First-principles data

Compound; Symmetry; Case; Theory; Remark; Result
orthorhombic CoFe6MnB4; Cmm2, orthorhombic; neutral C(i) defect, 36-atom simulation cell; DFT-r2SCAN; -; largest shift of a host atom 0.371 Å
monoclinic ZnHg2STe2; Cm, monoclinic; Se(Te) defect (site 2 of 4), 1 out of 12; MS-B86bl; -; theoretical gap between filled and empty levels 0.000 eV
Mo3NbS8; -; two-dimensional structure; GFN1-xTB (tight binding); -; density of states within about 0.4 eV of the Fermi level 0.530 states/eV per atom
Sc3O; P63/mcm; neutral Sc interstitial, 24-atom cell, O-rich; DFT (LDA); doubtful: it includes the strain energy of another functional's geometry; formation energy 4.2 eV
tetragonal Sn9Y2Mg; P4/mmm, tetragonal; -; DFT-r2SCAN; -; density of states within about 0.4 eV of the Fermi level 0.436 states/eV per atom
Pt8Fe; -; (100) slab, ≈8-Å-thick layer, film plane {110} in the underlying cubic frame, outermost Pt exchanged for Ag; DFT-r2SCAN; -; work function 4.2 eV
triclinic Cu6Pt5Pd3Co2; P1, triclinic; -; EAM (force field); -; bulk modulus 163 GPa
MgYLuNi9; R3m; -; DFT-PBEsol; -; volume 13 Å³ per atom
(1 0 0) tetragonal PtTa4 surface; I4/m, tetragonal; 7.1 Å thick; r²SCAN+D3(BJ)+SOC; -; work function 3.8 eV
Pt2NiSi4; R-3m; (11-20) surface, 9.4 Å film; DFT-r2SCAN; -; surface energy 1.4 J/m²
Rb5SrK2Zn4Ge4; P1; middle pair; DFT-r2SCAN; -; shortest distance between the two Sr atoms 4.508 Å
triclinic BiSb5S2Te7; P1, triclinic; Ge(Sb) defect (site 2 of 5), 1 out of 10; rev-vdW-DF2; -; substitution energy 0.2 eV
ZrW2O8 (zirconium tungstate); -; As(O) defect (1-fold site) in a sheet, 1 out of 24; DFT-HSE06; doubtful; ionization potential 7.1 eV
orthorhombic Pd17CdTe12; Amm2, orthorhombic; -; DFT-r2SCAN; -; "lattice constant a 7.983 Å; lattice constant b 11.82 Å; lattice constant c 12.83 Å"
rhombohedral RbHS (rubidium bisulfide); R3m, rhombohedral; (11-20) facet, 7.7 Å thick; DFT-HSE06; -; theoretical smallest direct gap 3.779 eV
cabriite (SnCuPd2); -; -; DFT-PBEsol; -; formation energy -0.4 eV per atom